First-principles data

formula, space group, system, method, remark, result, expt.
wurtzite InN, P63mc, +0.75% biaxial strain in the (0001) plane, PET-OMat-S (machine-learned potential), -, elastic strain energy 1.234 meV atom⁻¹; average in-plane stress (tensile positive) 1.619 GPa, -
CuGa₂MnRh₄, P4/mmm, -, DFT (PBEsol), -, net magnetization 0.47 Bohr magnetons per atom, -
ZrTiSe4, P2/m, -, vdW-DF, -, density of states within about 0.2 eV of the Fermi energy 0.136 states/eV per atom, -
Ca₂Mg₂Se₅Sn, I4mm, -, MACE-MPA-0 (machine-learned potential), without LO-TO splitting, top zone-centre optical mode 234 cm-1, -
BaCrF₆, Fm3̄m, -, r2SCAN+SOC, "doubtful: the run may have ended in a false, metastable or unconverged electronic or spin state", density of states within about 0.2 eV of the Fermi energy 0.998 states/eV per atom, -
C20H19NO4, P-1, "-3.6% biaxial strain in the (010) plane, other dimensions held", DFT-LDA, doubtful, electron band mass 5.83 m_0, -
tetragonal copper cadmium germanium selenide, -, under biaxial strain of +2% in the (001) plane, DFT (PBEsol), doubtful, average in-plane stress (tensile positive) 1.272 GPa, -
InMg₅Ni, P4/mmm, under biaxial strain of +1.5% in the (001) plane, N12, doubtful, elastic strain energy 1.264 meV atom⁻¹, -
HfMoO₅, Amm2, under 2 GPa, HSE06 hybrid DFT, doubtful, "calculated direct gap Eg,dir 0.454 eV", -
MgRhSi₂, P2₁/m, -, DFT (PBEsol), -, incompressibility 114 GPa, -
ordered Cu₂Zn₀.₅Cd₀.₅AlTe₄, Amm2, under biaxial strain of -1% in the (001) plane, r2SCAN meta-GGA, -, density of states within about 0.4 eV of the Fermi energy 0.443 states/eV per atom; elastic strain energy 0.727 meV atom⁻¹; average in-plane stress (tensile positive) -0.538 GPa, -
SbB2NAs2, Imm2, at 3 GPa, HSE06+D3(BJ), -, calculated VBM–CBM gap 0.00 eV, -
BC₃V₃, Imm2, -, DFT (PBEsol), -, atomic volume 7.8 Å3/atom, -
Rh5GaP, P4/mmm, -, HSE06 hybrid DFT, -, incompressibility 247 GPa, -
AgAu₈Pb₂, C2/m, -, BLYP, -, calculated VBM–CBM gap 0.00 eV, -
LiSnYb, P6̄m2, -, r2SCAN meta-GGA, 4f levels left out, calculated VBM–CBM gap 0.00 eV, -
Hf₂In₄O₁₂Si, P1, -, HSE06 hybrid DFT, -, "calculated direct gap Eg,dir 4.139 eV", -
LuAP, R3m, -, HSE06+BSE, -, reflectance (589 nm) 12.43 %; refractive index at a wavelength of 589 nm 2.089, "LuAlO3 (Pnma): refractive index = 1.94 (single crystal, at 365 nm, Ce-activated)"
HTT La₂NiO₄, -, -, r2SCAN meta-GGA, -, E_form -2.97 eV per atom, -
In₄PdPt₃, Im3̄m, +1.5% strain applied along the [110] axis, HISS+SOC, -, "density of states within about 0.2 eV of the Fermi energy 0.279 states/eV per atom; elastic strain energy 0.612 meV atom⁻¹; σ (uniaxial, tension positive) 0.932 GPa", -
ordered Ga₀.₈Al₀.₂As₀.₆Sb₀.₄, Imm2, under 2 GPa, HLE16, -, directional harmonic mean hole mass ⟨1/mh*⟩⁻¹ 0.118 m_0, -
ordered Sr₀.₂₅Ca₀.₇₅Po, Pm3̄m, -, PET-MAD-S 1.6 (machine-learned potential), -, isotropic aggregate VP 3.379 km/s; isotropic aggregate VS 1.996 km/s; Debye temperature from elastic constants 199.7 K, -
ordered Ba₀.₅Sr₀.₅Tl₂S₂, P2/m, -, rVV10, -, electron band mass 0.33 m_0, -
Cu₂FeGaO₄, P6̄m2, -, r2SCAN meta-GGA, -, E_form -1.36 eV per atom, -